First-principles data

At the SOGGA level, In substituting for Mn (next to 3 Br and 3 Cl) in Mn2Cl2BrI (space group Cm) (1 in 8) (remark: doubtful: it includes the strain energy of another functional's geometry) shows an energy of substitution of 0.46 eV.